{"compound": "Ti3TaMn2", "system": "(101) thin film, approximately 11 Å thick, indexed in the ordered unit cell, with Re on the outermost Mn sites", "method": "DFT-r2SCAN", "E_vac − EF [eV]": 4.05}
{"compound": "IrZn2Ge (0001)", "space_group": "No. 194", "system": "film thickness 12.3 Å", "method": "v2-sregTM", "E_vac − EF [eV]": 3.89}
{"compound": "Ti2ZnGe3", "space_group": "Amm2", "system": "(010) surface, 7.3 Å film", "method": "SG4", "remark": "doubtful: the cells may differ in a second way, such as a distortion that only some of them made, so their differences needn't come from the stated change", "E_vac − EF [eV]": 3.80}
{"compound": "MoReS3Se", "space_group": "Cm", "system": "sheet, 3 layers", "method": "optB88-vdW", "remark": "doubtful", "E_vac − EF [eV]": 4.20}
{"compound": "Pd2InSb", "space_group": "P21/c", "system": "(001) surface, 12.3 Å film", "method": "DFT-HSE06", "E_vac − EF [eV]": 4.38}
{"compound": "Fe4Pd5", "space_group": "I4/mmm", "system": "(110) surface, 11.3 Å film", "method": "DFT-r2SCAN", "E_vac − EF [eV]": 4.43}
{"compound": "HfRhPdSn", "space_group": "F-43m", "system": "(110) surface, 6.9 Å film", "method": "DFT-PBEsol", "E_vac − EF [eV]": 4.19}
{"compound": "CrAl3", "system": "(0001) thin film, approximately 9 Å thick, with Ga on the outermost Al sites", "method": "DFT-PBEsol", "E_vac − EF [eV]": 4.43}